CrB-type YSi, relaxed using the r2SCAN functional, c the shortest axis and b the longest by LAK + Boltzmann transport with a constant relaxation time (remark: the same calculation in r2SCAN missed its lab check on Hall coefficients for a constant mean free path; so anisotropic that a polycrystal's value can lie far from the mean) => ordinary weak-field Hall coefficient at 295 K (negative if electron-like) (field along a) 0.965 ×10⁻¹⁰ m³/C, ordinary weak-field Hall coefficient at 295 K (negative if electron-like) (field along b) 7.69 ×10⁻¹⁰ m³/C, ordinary weak-field Hall coefficient at 295 K (negative if electron-like) (field along c) 4.84 ×10⁻¹⁰ m³/C, ordinary weak-field Hall coefficient at 295 K (negative if electron-like) (averaged over directions) 4.50 ×10⁻¹⁰ m³/C
H interstitial close to the Si(001)/Al2O3 interface, 0.2 Å into the Si from interface 2, the lower (001) face of Si against Al2O3, bonded to 1 O at charge +1, bonded to 1 Si at charge -1 by HSE (remark: one site in one model; this method missed its lab check) => isotropic Si-29 hyperfine coupling of the atom with the most spin (charge state 0) -188.8 MHz
TS(Hf(CH3O)4 + Si2H6 → Hf(CH3O)3(SiH3) + SiH3OCH3, gas-phase silylation), reaction path with spin multiplicity 1 by ωB97X-D3(BJ) => magnitude of the imaginary frequency 172 cm-1, Hf-Si distance (additional bond between the two reactants) 2.86 Å, Hf-Si Mayer bond order (additional bond between the two reactants) 0.23, total Hirshfeld charge on the first reactant's atoms 0.06 e
aqueous cleavage of the Si-N bond of Si(NH2)2F-NHSiH3 (a cluster model of silicon nitride) by water (helped by acetic acid), plus 3 explicit H2O, etchant conc. 1 M, proceeding associatively by PBE0-D3(BJ)/SMD//B3LYP-D4 (remark: this method missed its lab check) => Gibbs energy of the fourth transition state relative to the separated reactants (Si-N breaks, 25 °C) -9.6 kJ/mol, Gibbs energy of the product complex relative to the separated reactants (25 °C) -83.6 kJ/mol
YIr3B2 in P6/mmm, r2SCAN structure by r2SCAN with spin–orbit coupling => ballistic conductance per area (across the (0001) plane) 0.632 ×10¹⁵ S/m², ballistic conductance per area (across the (10-10) plane) 0.318 ×10¹⁵ S/m², ballistic conductance per area (across the (11-20) plane) 0.318 ×10¹⁵ S/m², ballistic conductance per area (across the (10-11) plane) 0.570 ×10¹⁵ S/m²
a-InGaZnO4 with OH coverage of 6.9 nm⁻², surface O atom (bonded to 2 H and In; donating an H bond to Cl, donating an H bond to O; 0.3 Å above the adsorbate-free surface's top heavy atom) beside intact adsorbed HfCl4, adsorbed at an areal density of 0.86/nm² by PBEsol ΔSCF on r2SCAN+rVV10 geometries (remark: its lab check passed, but had no case like this; one small patch, and a learned potential made the glass; the surface is metastable, as it has a lower form; a bond of the surface opens) => core-level O 1s binding energy (from the vacuum level of the adsorbate-free surface, calibrated to one measured line) 537.63 eV, core-level O 1s binding-energy shift (relative to the substrate's own line) 2.98 eV
Al in Fm-3m, random substitution of aluminum by silicon, c = 12.0/100 per lattice site by GGA-PBEsol => shortest distance from Si to the nearest Si 2.73 Å, shortest distance from Si to the nearest Al 2.71 Å, shortest distance from Al to the nearest Al 2.74 Å
polar o-phase of ZrO2 (Pca2_1) with Si substituting 3.12% of the cations and 1.56% of the O sites left vacant without charge compensation, cell relaxed to zero stress, single Zr31SiO63 SQS, all units switched together through Pbcm, oxygen penetrating the cation planes by DFT-LDA (remark: not checked against measurements) => switching barrier 131.3 meV per formula unit, energy of the reversed state relative to the start, with the dopants left in place 21.2 meV per formula unit, spontaneous polarization (half the charge switched along c) 69.9 μC/cm²
N2F4 → NF2 + NF2 (gas phase), parent molecule: tetrafluorohydrazine by r2SCAN-D4//ωB97X-D3(BJ) (remark: not checked against measurements) => bond dissociation energy at 0 K 0.56 eV
N_Ir in IrAl(110) (Al/Ir-terminated, site depth 4.4 Å), relaxed N position: off-site by rev-vdW-DF2 (remark: this method missed its lab check on pure metals) => substitution energy (N taken from gaseous NH3 minus 3/2 H2, Ir returned to solid Ir) 3.63 eV
splitting of adsorbed CH into adsorbed carbon and adsorbed H on Al-terminated Al3Ta(110) by harmonic transition-state theory on RPBE//rev-vdW-DF2 => log10 of the forward rate constant in s⁻¹ (200 °C) -5.4, log10 of the forward rate constant in s⁻¹ (300 °C) -2.1, log10 of the forward rate constant in s⁻¹ (400 °C) 0.2, log10 of the backward rate constant in s⁻¹ (300 °C, per site at unit coverages) 8.1
lone In atom on a substrate-free pristine 1H-MoSe2 single layer by rev-vdW-DF2 on r2SCAN+rVV10 geometries (remark: not checked against measurements) => barrier to pass through the sheet from where it lands 4.99 eV